Simulation summary

Task: estimate the r2SCAN result for tetragonal TbBi2O4Br in P4/mmm.
Answer: elastic shear modulus 41.6 GPa, E 105 GPa, lateral contraction ratio ν 0.27, calculated density 8.55 g/cm3, modulus of hydrostatic compression 66.4 GPa and universal elastic anisotropy (AU) 1.5

Task: estimate the r2SCAN result for Sr2PtGa10 in I4/mmm.
Answer: Fermi-level DOS projected onto Sr 4d orbitals (per eV per Sr atom) 0.24, Fermi-level DOS projected onto Pt 5d orbitals (per eV per Pt atom) 0.11, Fermi-level DOS projected onto Ga 4s orbitals (per eV per Ga atom) 0.047 and Fermi-level DOS projected onto Ga 4p orbitals (per eV per Ga atom) 0.24

Task: estimate the r²SCAN+rVV10 result for hexagonal RbCuTe in P-6m2.
Answer: atomic volume 30.2 Å³/atom

Q: What does r2SCAN give for monoclinic K3Mg2AsO6 in C2/m?
A: The electron effective mass at 5° from the a axis is 0.43 m0, the effective electron mass in the b direction is 0.46 m0 and the me* (5° from c*) is 0.55 m0.

Task: estimate the r2SCAN result for Co2Pd in Fd-3m.
Answer: total magnetic moment per atom 1.40 μ_B/atom

Task: estimate the r2SCAN result for monoclinic Na3Ag4F8 in C2/m.
Answer: average Bader charge of Na 0.90 e, average Bader charge of Ag 0.86 e and average Bader charge of F -0.77 e

Q: What does r²SCAN+U give for monoclinic LiTlCe2Br8 in P2/m?
A: The closest Li–Br contact distance is 2.73 angstrom, the closest Ce–Br contact distance is 2.87 angstrom and the closest Tl–Br contact distance is 3.22 angstrom.

Q: What does r2SCAN give for tetragonal TiFeRhPt in I-4m2?
A: The atomic volume is 14.2 Å³/atom.

Q: What does r2SCAN give for hexagonal CaPd2Ag3 in P6/mmm?
A: The mean Bader basin volume V_Bader of Ca is 14.9 Å^3, the mean Bader basin volume V_Bader of Pd is 20.7 Å^3 and the mean Bader basin volume V_Bader of Ag is 20.2 Å^3.

Q: What does r2SCAN give for Li3Ca2RuO6 in C2/m?
A: The average Bader charge of Li is 0.90 e, the average Bader charge of Ca is 1.54 e, the average Bader charge of Ru is 2.03 e and the average Bader charge of O is -1.30 e.

Task: estimate the r2SCAN result for Ca4In2O in I41/amd (remark: metallic, and in good metals electrons carry most of the heat).
Answer: Pugh's ratio B/G 1.28, longitudinal sound velocity 4.97 km/s, shear wave velocity 3.07 km/s, average elastic wave velocity vm 3.39 km/s, ΘD 351 K and theoretical minimum κL 0.75 W m-1 K-1

Task: estimate the r²SCAN+rVV10 result for hexagonal SrPt3Bi3 in P63/m.
Answer: ε1 at 633 nm 2.2 and optical dielectric constant (imaginary part, 633 nm) 19

Task: estimate the r²SCAN+rVV10 result for monoclinic AgZnInSe3 in Cm.
Answer: CBM effective mass 0.09 m0

Task: estimate the r2SCAN result for tetragonal Sr2AuGa3Sn4 in P-4m2.
Answer: mean Bader basin volume V_Bader of Sr 21.4 Å^3, mean Bader basin volume V_Bader of Au 28.9 Å^3, mean Bader basin volume V_Bader of Ga 23.0 Å^3 and mean Bader basin volume V_Bader of Sn 29.8 Å^3

Q: What does r²SCAN+rVV10 give for RbKAsCl6 in P312?
A: The total magnetic moment per atom is 0.00 μ_B/atom.

Task: estimate the r2SCAN result for Sc4Pt2Zn in R-3m.
Answer: DOS(EF) (with SOC) 0.51 per eV per atom and cohesive energy per atom with spin-orbit coupling (SOC) 4.90 eV/atom